Within hybrid DFT (HSE06), orthorhombic CdSiAsP (#24) is found to have a modulus of elasticity in tension of 100.3 GPa, a shear elastic modulus of 39 GPa and a B of 75 GPa. Within hybrid DFT (HSE06), CdZnSi2As4 (I-4) is found to have a modulus of elasticity in tension of 103 GPa, a shear elastic modulus of 41 GPa, a B of 72 GPa and an A^U of 0.54. tetragonal Cu3PS4 (#121) was studied in hybrid DFT (HSE06), where its modulus of elasticity in tension equals 88.2 GPa, its shear elastic modulus equals 34 GPa and its B equals 77 GPa. triclinic KCu2AsS3 (#2) was studied in hybrid DFT (HSE06), where its modulus of elasticity in tension equals 46.6 GPa, its shear elastic modulus equals 18 GPa, its B equals 34 GPa and its A^U equals 1.07. tetragonal Ag2HgSiSe4 (#121) was studied in hybrid DFT (HSE06), where its modulus of elasticity in tension equals 44.6 GPa, its shear elastic modulus equals 16 GPa, its B equals 51 GPa and its A^U equals 0.60. When CuGaS2 (I-42d) is measured, the bulk modulus is 94 GPa (chalcopyrite). Within hybrid DFT (HSE06), chalcopyrite CuGaS2 is found to have a modulus of elasticity in tension of 97.2 GPa, a shear elastic modulus of 38 GPa and a B of 79 GPa. Sr3RuO6 (R-3) was studied in DFT (r2SCAN), where its modulus of elasticity in tension equals 85 GPa. CaAl2Si2-type BaMg2As2 was studied in hybrid DFT (HSE06), where its modulus of elasticity in tension equals 86.4 GPa, its shear elastic modulus equals 36 GPa, its B equals 48 GPa and its A^U equals 0.15. Within DFT (r2SCAN), CaB2C6 (Fmm2) is found to have a modulus of elasticity in tension of 219 GPa. orthorhombic Ca3AlAs3 (#62) was studied in hybrid DFT (HSE06), where its modulus of elasticity in tension equals 78.4 GPa, its shear elastic modulus equals 32 GPa, its B equals 49 GPa and its A^U equals 0.11. trigonal Li3LaAs2 (#164) was studied in hybrid DFT (HSE06), where its modulus of elasticity in tension equals 101.9 GPa, its shear elastic modulus equals 43 GPa, its B equals 54 GPa and its A^U equals 0.93.